compound  space group  case  experiment  functional  remark  result
SrPdSb  P-6m2  (11-20) surface, 6.8 Å film  -  HISS+SOC  -  N(E) within ~0.2 eV of E_F 0.659 states/eV per atom
Y5ScSb6  C2/m  neutral missing Y atom (v_Y) (site 1 of 3), 36-atom cell  -  r²SCAN  -  average outward displacement of the defect's nearest neighbors -0.014 Å; max. displacement of host atoms 0.065 Å
NaCNS  Pnma  S-site P (P_S), 1 in 8  -  mBEEF  -  net μ_spin per cell 1.003 μB; largest local spin magnetic moment μ_spin 0.342 μB
La3ScZn4  P4/mmm  (1 1 0) surface plane, 7.4 Å film  -  HSE03  doubtful: it includes the strain energy of another functional's geometry  surface energy 0.85 J m-2
AcOBr  P4/nmm  (100) surface, 10.7 Å film  -  HSE12s  doubtful: it includes the strain energy of another functional's geometry  surface energy 0.68 J m-2
Au2CuIn  I4/mmm  (1 0 0) surface plane, 4.2 Å film  -  BEEF-vdW  -  N(E) within ~0.2 eV of E_F 0.403 states/eV per atom
SrCrF6  R-3m  (11-20) surface plane, 10.7 Å film  -  HSE  doubtful: this k-mesh is coarse for a metal  electron affinity (EA) 7.50 eV
Bi2Se3O10  C2/c  -  -  HSE  -  theoretical largest gap near E_F 5.001 eV; theoretical energy gap between occupied and unoccupied states 5.001 eV
Ru4Ir5  I4/mmm  -  -  r²SCAN  -  volume 13.9 Å3/atom
AgCoCl3  -  nanosheet  -  HSEsol  -  electron affinity (EA) 4.20 eV
RbMgAuTe2  C2/m  neutral missing Rb atom (v_Rb), 30-atom cell  -  LDA  -  theoretical largest gap near E_F 1.782 eV; theoretical energy gap between occupied and unoccupied states 0.000 eV
In9Sn2Bi  P4/mmm  neutral Sn antisite on the In site (Sn_In) (site 2 of 4), 24-atom cell  -  r²SCAN  -  N(E) within ~0.4 eV of E_F 0.477 states/eV per atom
1T-niobium(IV) selenide  P-3m1  -  NbSe2 (P63/mmc): band gap 0 eV (a metal, no gap)  HSE12s  -  theoretical E_g 0.00 eV
LiBrF4  I-4  Br-site S (S_Br), 12.5% S  -  r²SCAN  -  net μ_spin per cell 1 μB; largest local spin magnetic moment μ_spin 0.340 μB
InGaAlSb3  Amm2  Zn substituting for Al, 1 in 4  -  r²SCAN  -  N(E) within ~0.4 eV of E_F 0.331 states/eV per atom
CaMg2Zn9  C2/m  neutral Ca-on-Mg antisite, 36-atom cell  -  HISS  -  N(E) within ~0.4 eV of E_F 0.242 states/eV per atom
CrVO4-type thallic phosphate  -  Tl-site In (In_Tl), 1 in 6  -  r²SCAN  -  lattice parameter a 5.424 Å; lattice parameter b 8.093 Å; unit-cell parameter c 7.092 Å; ⟨d⟩ from the doped site to its 6 NNs 2.169 Å; volume change per atom -1.162 %
SrSn2Te3  C2/m  -  -  HSE  doubtful: it includes the strain energy of another functional's geometry  E_form -0.80 eV/atom
ScNiSi3  Cmmm  -  -  GAM  -  N(E) within ~0.4 eV of E_F 0.250 states/eV per atom
Au6CuInSn8  P-3m1  neutral Au interstitial (Au_i), 48-atom cell, from the pure elements  -  r²SCAN+SOC  doubtful: it includes the strain energy of another functional's geometry  energy of formation -0.61 eV
Pt3Pd2Zn4  P-3m1  (10-11) surface, 10.1 Å film  -  BLYP  doubtful: it includes the strain energy of another functional's geometry  surface energy 1.07 J m-2
Y5Ru4Ga  P4/mmm  (1 0 1) surface plane, 13.3 Å film  -  HSE  doubtful: it includes the strain energy of another functional's geometry  surface energy 1.77 J m-2
CaPt2In  P63/mmc  (10-10) surface, 3.9 Å film  -  rev-vdW-DF2  doubtful  N(E) within ~0.2 eV of E_F 0.610 states/eV per atom
zinc germanium dinitride  I-42d  (1 1 0) surface plane, 4.8 Å film  bulk ZnGeN2 (orthorhombic, Pna21): band gap 3.3 eV  HSE  -  theoretical E_g^dir 2.619 eV
Rb2MoOBr5  I4mm  Mo-site vanadium, 1 in 4  -  WC  -  net μ_spin per cell 3 μB; largest local spin magnetic moment μ_spin 0.801 μB
MgCd3Se2Te2  Cmm2  Cd-site Sb (Sb_Cd) (site 1 of 2), 1 in 12  -  MVS  -  net μ_spin per cell 1.016 μB; largest local spin magnetic moment μ_spin 0.284 μB
BaSn5Te6  C2/m  -  -  LDA  doubtful: it includes the strain energy of another functional's geometry  E_form -0.48 eV/atom
W3MoSe4Te4  P-6m2  Mo-site Ta (Ta_Mo), 1 in 4  -  rev-vdW-DF2  doubtful: it includes the strain energy of another functional's geometry  energy of substitution -0.91 eV
MoPd12Sn3  P4/mmm  neutral Sn vacancy (site 2 of 2), 32-atom cell  -  GGA-PBEsol  doubtful  net μ_spin per cell 0.753 μB
Ti4CrN4  I4/m  -  -  r²SCAN  -  N(E) within ~0.4 eV of E_F 0.423 states/eV per atom; degree of spin polarisation around E_F -13.27 %; largest local spin magnetic moment μ_spin 2.026 μB
KAlC2O6  R-3  N substituting for O, 16.7% N  -  HSE  -  theoretical largest gap near E_F 3.413 eV; theoretical energy gap between occupied and unoccupied states 3.413 eV; net μ_spin per cell 1 μB; largest local spin magnetic moment μ_spin 0.463 μB
Li2TlAsS4  I-42m  -  -  SevenNet-0 (machine-learned potential)  doubtful: it relaxed to a cell whose proportions differ from the given one's by over 8%  E_form -0.65 eV/atom